gaseous MoMeCl3 (name: trichloro(methyl)molybdenum) was studied in binary-encounter-Bethe (BEB) theory on G0W0 levels//ωB97X-D3(BJ) (remark: not checked against measurements), where its total electron-impact ionization cross section at 10 eV equals 0.146 Å², its total electron-impact ionization cross section at 12 eV equals 0.482 Å², its total electron-impact ionization cross section at 15 eV equals 2.81 Å², its total electron-impact ionization cross section at 20 eV equals 7.47 Å², its total electron-impact ionization cross section at 30 eV equals 13.4 Å² and its total electron-impact ionization cross section at 50 eV equals 17.9 Å².
Within DFT-r2SCAN, diffusion of hydrogen along the Σ3 (112)[1-10] symmetrical tilt grain boundary in body-centered cubic tungsten (remark: this method missed its lab check) is found to have an Em(H_i) along [1-10] of 0.53 eV and an Em(H_i) along [11-1] of 0.58 eV.
Within ωB97M-V//r2SCAN+rVV10, the reaction Hf(HCOO)3* + F* → Hf vacancy + HfF(HCOO)3(g) at a top Hf atom (originally bonded to 6 F) on amorphous form of HfOF2 (1.39 nm² cell) (remark: not checked against measurements; one site of one small amorphous model) is found to have an E_des(etch product) of 4.33 eV.
Within PBEsol on r2SCAN geometries, Os on Ti's site in TiSi [Pnma] (remark: not checked against measurements) is found to have an Os impurity formation energy, referenced to bulk Os and bulk Ti of 2.12 eV.
The reaction AlMe2* → AlMe* + Me* (further dissociation; following AlMe3 → AlMe2* + Me*; the grafted Al is bonded to two Ge of the surface) on bare Ge(100), with buckled dimers (p(2×2)) (1.28 nm² cell) was studied in transition-state theory on r2SCAN+rVV10 (remark: not checked against measurements), where its decadic logarithm of the kinetic constant for passing over the barrier, k in s⁻¹, at 100 °C equals 1.8, its decadic logarithm of the kinetic constant for passing over the barrier, k in s⁻¹, at 200 °C equals 4.0, its decadic logarithm of the kinetic constant for passing over the barrier, k in s⁻¹, at 300 °C equals 5.4 and its decadic logarithm of the kinetic constant for passing over the barrier, k in s⁻¹, at 400 °C equals 6.4.
Within harmonic transition-state theory on RPBE//rev-vdW-DF2, the elementary step Co(CO)3(NO)* → Co(CO)3* + NO* on CoSi(100) (Co/Si termination) precovered with 3.4 CO per nm² (1.17 nm² cell) (remark: an adsorbed state may be short-lived; it may split as it lands; the barrier may be too high, as the path starts above the reactants' lowest state; may be too fast, as any rise to the separated fragments isn't counted) is found to have a log10 of the forward rate coefficient in s⁻¹ at 200 °C of 7.9, a log10 of the forward rate coefficient in s⁻¹ at 300 °C of 8.8 and a log10 of the forward rate coefficient in s⁻¹ at 400 °C of 9.4.
interstitial B at the coincidence interface of tetragonal MoSi2(110) with β-Si3N4(0001) (one solute atom per 0.53 nm², matched at 3:1 surface cells, rotated by 29.9°, Si3N4 strained by 3.1% and 2.8%) was studied in DFT-PBEsol (remark: the same calculation in r2SCAN missed its lab check; an idealized interface, with no sites tried inside the Si3N4; the fracture surfaces are metastable; holds only for this coverage, as the guest rebuilds the face; includes a transfer of charge that parted faces wouldn't have), where its Rice-Wang ΔW_sep per solute, solute retained on the cleaved Si3N4 surface (< 0 embrittling) equals -0.21 eV.
Within DFT-r2SCAN, an O atom (bonded to 2 In and 2 Ga; 2.60 Å from the defect) at an O vacancy holding one H (charge -1; as H on metal; the missing O was bonded to 3 In and 1 Ga; nearest metals In at 1.9 Å, Ga at 2.1 Å, In at 2.1 Å, In at 2.6 Å and In at 3.3 Å) in a-InGaO (In:Ga = 2:1) (remark: not checked against measurements; a learned potential made the glass; the structure isn't a minimum in HSE06; it may ionize in a larger cell; metals trap two of the electrons, and in HSE06 such forms are almost never as stable as charge +1; without the cell's charged background, about 0.2 eV higher per unit of positive charge; with the core hole its sign may differ) is found to have an O 1s binding energy shift without final-state effects, relative to the O average in the defect-free film of 0.58 eV and an O 1s binding energy shift without final-state effects, relative to the same atom in the absence of the defect of 0.52 eV.